Simulation summary

r²SCAN+rVV10 run on NbSeI (R3m) finished: shear elastic modulus = 28.1 GPa, modulus of elasticity = 70.1 GPa, Poisson's ratio = 0.25, density ρ = 6.24 g/cm3, inverse volume compressibility = 45.9 GPa, universal elastic anisotropy index = 0.18
r2SCAN run on Ba1 H3 N3 Na1 O6 P3 (C2/m) finished: shear elastic modulus = 25.7 GPa, modulus of elasticity = 65.8 GPa, Poisson's ratio = 0.28, density ρ = 3.27 g/cm3, inverse volume compressibility = 49.6 GPa, universal elastic anisotropy index = 0.50
r2SCAN run on Mg1 O21 P6 Ta2 (P21/c) finished: shear elastic modulus = 48.6 GPa, modulus of elasticity = 102 GPa, Poisson's ratio = 0.05, density ρ = 3.76 g/cm3, inverse volume compressibility = 33.9 GPa, universal elastic anisotropy index = 0.83
r2SCAN run on K2(H6TeO6)(SeO4) (potassium selenate tellurate) (C2/c) finished: shear elastic modulus = 11.3 GPa, modulus of elasticity = 29.8 GPa, Poisson's ratio = 0.31, density ρ = 3.05 g/cm3, inverse volume compressibility = 26.0 GPa, universal elastic anisotropy index = 2.9
r2SCAN run on yttrium iridium phosphide Y2Ir5P2 (P4/mmm) finished: shear elastic modulus = 119 GPa, modulus of elasticity = 298 GPa, Poisson's ratio = 0.25, density ρ = 13.7 g/cm3, inverse volume compressibility = 202 GPa, universal elastic anisotropy index = 0.06
r2SCAN run on BaSr4Pt (C2/c) finished: shear elastic modulus = 8.4 GPa, modulus of elasticity = 20.7 GPa, Poisson's ratio = 0.23, density ρ = 3.83 g/cm3, inverse volume compressibility = 12.4 GPa, universal elastic anisotropy index = 1.1
r²SCAN+rVV10 run on C4H10N2O10Zn (C2/c) finished: shear elastic modulus = 6.7 GPa, modulus of elasticity = 18.7 GPa, Poisson's ratio = 0.39, density ρ = 2.19 g/cm3, inverse volume compressibility = 25.2 GPa, universal elastic anisotropy index = 5.2
r2SCAN run on CaMgSi (calcium magnesium silicide) (Pnma) finished: shear elastic modulus = 44.2 GPa, modulus of elasticity = 104 GPa, Poisson's ratio = 0.18, density ρ = 2.24 g/cm3, inverse volume compressibility = 53.1 GPa, universal elastic anisotropy index = 0.15
r2SCAN run on Ni6ZnGa intermetallic (P4/mmm) finished: shear elastic modulus = 83.1 GPa, modulus of elasticity = 219 GPa, Poisson's ratio = 0.32, density ρ = 9.15 g/cm3, inverse volume compressibility = 198 GPa, universal elastic anisotropy index = 1.7
r2SCAN run on Nb5Au intermetallic (Cmmm) finished: shear elastic modulus = 62.9 GPa, modulus of elasticity = 169 GPa, Poisson's ratio = 0.35, density ρ = 10.3 g/cm3, inverse volume compressibility = 185 GPa, universal elastic anisotropy index = 0.10
r2SCAN run on CuBSeS (I212121) finished: shear elastic modulus = 59.5 GPa, modulus of elasticity = 151 GPa, Poisson's ratio = 0.27, density ρ = 4.99 g/cm3, inverse volume compressibility = 108 GPa, universal elastic anisotropy index = 0.57
r2SCAN run on Cu2 Hg1 S3 Se1 Sn1 (Cm) finished: shear elastic modulus = 23.7 GPa, modulus of elasticity = 63.6 GPa, Poisson's ratio = 0.34, density ρ = 5.83 g/cm3, inverse volume compressibility = 68.0 GPa, universal elastic anisotropy index = 0.89
r2SCAN run on Ir2Cu3Zn4 intermetallic (C2/m) finished: shear elastic modulus = 43.8 GPa, modulus of elasticity = 121 GPa, Poisson's ratio = 0.38, density ρ = 11.9 g/cm3, inverse volume compressibility = 174 GPa, universal elastic anisotropy index = 7.0
r²SCAN+rVV10 run on Ag2 Ge1 Se4 Sr1 (I222) finished: shear elastic modulus = 16.1 GPa, modulus of elasticity = 43.2 GPa, Poisson's ratio = 0.34, density ρ = 5.72 g/cm3, inverse volume compressibility = 41.5 GPa, universal elastic anisotropy index = 0.58
r2SCAN run on O4 Se1 Te1 (Cc) finished: shear elastic modulus = 22.4 GPa, modulus of elasticity = 55.5 GPa, Poisson's ratio = 0.24, density ρ = 4.76 g/cm3, inverse volume compressibility = 29.2 GPa, universal elastic anisotropy index = 7.1; vs experiment: density 4.927 g/cm³ (X-ray diffraction)
r2SCAN run on Y2Ir2In3 intermetallic (C2/m) finished: shear elastic modulus = 42.6 GPa, modulus of elasticity = 113 GPa, Poisson's ratio = 0.32, density ρ = 9.91 g/cm3, inverse volume compressibility = 105 GPa, universal elastic anisotropy index = 0.50
r2SCAN run on TaVFe2 (P4/mmm) finished: shear elastic modulus = 70.4 GPa, modulus of elasticity = 182 GPa, Poisson's ratio = 0.29, density ρ = 10.6 g/cm3, inverse volume compressibility = 144 GPa, universal elastic anisotropy index = 0.11
r²SCAN+U run on Cr2 Ni1 O24 P6 V3 (P1) finished: shear elastic modulus = 58.8 GPa, modulus of elasticity = 157 GPa, Poisson's ratio = 0.33, density ρ = 3.51 g/cm3, inverse volume compressibility = 156 GPa, universal elastic anisotropy index = 0.10
r2SCAN run on calcium ruthenium zinc boride CaRu2Zn2B (P4/mmm) finished: shear elastic modulus = 53.0 GPa, modulus of elasticity = 139 GPa, Poisson's ratio = 0.31, density ρ = 6.73 g/cm3, inverse volume compressibility = 118 GPa, universal elastic anisotropy index = 1.5
r2SCAN run on scandium copper selenide Sc3CuSe (Cmcm) finished: shear elastic modulus = 35.3 GPa, modulus of elasticity = 92.1 GPa, Poisson's ratio = 0.30, density ρ = 4.42 g/cm3, inverse volume compressibility = 77.3 GPa, universal elastic anisotropy index = 0.98
r2SCAN run on KNdW2O8 (potassium neodymium tungstate) (C2/m) finished: shear elastic modulus = 43.6 GPa, modulus of elasticity = 114 GPa, Poisson's ratio = 0.31, density ρ = 6.73 g/cm3, inverse volume compressibility = 98.3 GPa, universal elastic anisotropy index = 0.48
r²SCAN+U run on zinc tantalum vanadium oxide Zn2Ta2VO8 (C2/c) finished: shear elastic modulus = 54.1 GPa, modulus of elasticity = 145 GPa, Poisson's ratio = 0.34, density ρ = 7.55 g/cm3, inverse volume compressibility = 146 GPa, universal elastic anisotropy index = 0.63
r2SCAN run on Cu3(SeO3)2Cl2 (P-1) finished: shear elastic modulus = 17.5 GPa, modulus of elasticity = 45.6 GPa, Poisson's ratio = 0.30, density ρ = 4.18 g/cm3, inverse volume compressibility = 28.5 GPa, universal elastic anisotropy index = 4.0
r2SCAN run on ordered In0.25Ga0.75N (P3m1) finished: shear elastic modulus = 90.9 GPa, modulus of elasticity = 233 GPa, Poisson's ratio = 0.28, density ρ = 6.37 g/cm3, inverse volume compressibility = 176 GPa, universal elastic anisotropy index = 0.20